First-principles data

With DFT-PBEsol, we obtain for a (110) surface slab of Ni1 Pt1 Si2 (~9 Å thick, outermost Ni replaced by Co) a ⟨dNN⟩ of 2.320 Å, a vertical height h between the lowest and highest atoms of 7.098 Å and a distance from a substituted site to the nearest host atom in the film of 2.217 Å.
With DFT-PBEsol, we obtain for the (100) surface of HfTiO4 [I-4m2] (5.8 Å film) a ⟨dNN⟩ of 1.888 Å, a slab thickness between the outermost nuclei of 4.796 Å and a shortest nearest-neighbor distance of 1.741 Å.
With DFT-HSE06, we obtain for Al1 Ga1 Li2 O4 [No. 20] a calculated bandgap of 5.56 eV.
With LAK, we obtain for Ge1 In4 O14 Si2 Sn1 [No. 8] (remark: doubtful: it includes the strain energy of another functional's geometry) a mixing enthalpy with respect to Cm In₂GeSiO₇ and Cm In₂SnSiO₇ of 10.07 meV/atom.
Calculations on the (110) surface of YScN2 [P4/mmm] (4.7 Å film) with AM05 (remark: doubtful: it includes the strain energy of another functional's geometry) yield a surface energy σ of 1.03 J m-2.
With DFT-PBE, we obtain for a Sb-for-P substitution in GaP (gallium(III) phosphide) (site fraction 1/16) a calculated largest gap near EF of 1.355 eV and a calculated energy gap between occupied and unoccupied states of 1.355 eV. In experiments on undoped GaP (zinc blende, F-43m), the band gap is 2.26 eV (indirect).
With DFT-PBE, we obtain for IrCuAl2 [P63mc] (remark: doubtful: it includes the strain energy of another functional's geometry) a ΔEf of -0.50 eV/atom.
Calculations on a Si-for-Ga substitution (next to 3 As and 1 Sb) in As1 Ga2 Sb1 [No. 160] (Si doping level: 25%) with DFT-PBEsol (remark: doubtful) yield a N(E) within ~0.4 eV of EF of 0.160 states/eV per atom.
With rev-vdW-DF2, we obtain for Mo1 S4 Se4 W3 [No. 1] a calculated largest gap near EF of 0.768 eV and a calculated energy gap between occupied and unoccupied states of 0.768 eV.
Calculations on Co7Cu3 [Amm2] with DFT-r2SCAN yield a N(E) within ~0.4 eV of EF of 0.721 states/eV per atom, a spin polarization P close to the Fermi level of -62.02 % and a maximum local spin moment of 1.916 μ_B.
Calculations on Ir4Pd4Ge3Si5 [Pm] with DFT-PBE (remark: doubtful: it includes the strain energy of another functional's geometry) yield a ΔEf of -0.55 eV/atom.
With DFT (LDA), we obtain for a Ge-for-Ga substitution (site 1 of 4) in Ga4 S1 Se1 Te2 [No. 156] (site fraction 1/16) (remark: doubtful: the moment doesn't fit the electron count, so bands are partly filled on this k-mesh) a total spin moment ms of the cell of 0.559 μ_B and a maximum local spin moment of 0.147 μ_B.